DFT results

With HSE06 ΔSCF on r2SCAN+rVV10 geometries, we obtain for an N atom (bonded to 2 C and Si, and to Al of the surface; one of 2 alike) of intact adsorbed SiH2(NMe2)2 on bare α-Al2O3(0001) (coverage 0.73 per nm²) (remark: its lab check passed, but had no case like this; partly dissociated, with a bond stretched by over 18%; a bond of the surface opens) a N 1s binding energy (referenced to the vacuum level of the adsorbate-free surface, calibrated to one measured line) of 403.79 eV. Calculations on a Si atom (in Cl3Si; bonded to 3 Cl, and to Pt of the surface) of the adsorbed product of the step SiCl4 → SiCl3* + Cl* on bare Pt(111) slab (surface coverage 0.94 nm⁻²) with RPBE ΔSCF on r2SCAN+rVV10 geometries (remark: its lab check passed, but had no case like this; the program warned about the relaxation's electronic state; the product may have lower forms) yield a Si 2p3/2 core-level binding energy (CLBE, Fermi-level reference, aligned to one measured peak) of 101.34 eV. With TASK on r2SCAN geometries, we obtain for Cd-substituted InSb (F-43m, 3.12% Cd occupancy on the In site, 4.5×10²⁰ cm⁻³) (periodic impurity array (q = 0), undoped r2SCAN+rVV10 latt. params., w/o SOC) (remark: the same calculation in HSE06 missed its lab check) a shift of the absorption onset to higher energy on adding as many holes to the rigid bands of the undoped host of 0.407 eV, an optical effective mass m*_opt (undoped host, rigid bands, same hole concentration) of 0.362 mₑ and an unscreened Drude plasma frequency of the pure host with equivalent rigid-band hole doping of 1.31 eV. With r2SCAN on HSE06 geometries, we obtain for N on O's site next to Zn on Sn's site in rutile SnO2 (P42/mnm) (charge -2, spin 1/2, about C2v symmetry) a N↑ − N↓ summed over all N atoms of 0.93 electrons, a N↑ − N↓ summed over all O atoms of 0.08 electrons, a N↑ − N↓ summed over all Sn atoms of -0.01 electrons and a N↑ − N↓ summed over all Zn atoms of 0.00 electrons. With RPBE at r2SCAN's lattice, we obtain for a complex of a substitutional Ga impurity at the Si site and antisite C on the Si sublattice in 4H-silicon carbide (P63mc, hexagonal) (4H host, defect with charge 0 and Cs point-group symmetry) a minimum C-C bond distance at the defect site of 1.613 Å. Calculations on a complex of a substitutional C impurity at the O site and a substitutional Al impurity at the Zr site in m-zirconia (charge +2, spin 1/2, on the O site with 3 Zr at a mean 2.09 Å, about C1 symmetry, nucleus: Al with 4 O at 1.81 to 1.94 Å and 1 C at 1.94 Å, part of the defect, 1.94 Å from the atom with the most spin) with DD-PBE0 on HSE06 geometries (remark: the isotropic part lacks core polarization) yield an isotropic component of the aluminum-27 hyperfine interaction of 102 MHz and a ²⁷Al anisotropic hyperfine constant b (A∥ = a + 2b) of 8.02 MHz. With DFT (r2SCAN), we obtain for the Si_2Ge≡Ge• dangling bond with added Cl, near the SiO2/relaxed Si0.25Ge0.75(001) interface (within Si0.25Ge0.75, 1.4 Å from interface no. 1) (remark: one site in one model; the site was built around H, so may be tight; a lower structure may be missing; not checked against measurements) a reaction energy ΔE of passivation by atom exchange with Cl2 molecules, for a Fermi level in the middle of the Si0.25Ge0.75 band gap (ΔE < 0 if exothermic) of -1.77 eV and a reaction energy of passivation by HCl with 1/2 H2 released (negative if exothermic), EF at mid-gap of Si0.25Ge0.75 of -0.80 eV. With DFT (r2SCAN), we obtain for cubic ruthenium monosilicide (Pm-3m, cubic) ([110] compression with full transverse and shear relaxation) (remark: run without spin, though a magnetic state lies lower at the highest stress; past the first instability in r2SCAN) a dilatation ΔV/V0 at an applied compressive strain of 10% of -2.1 %, a dilatation ΔV/V0 at an applied compressive strain of 12% of -1.9 %, a dilatation ΔV/V0 at an applied compressive strain of 12.9% of -1.6 %, a dilatation ΔV/V0 at an applied compressive strain of 14% of -1.3 % and a dilatation ΔV/V0 at an applied compressive strain of 16% of -0.2 %.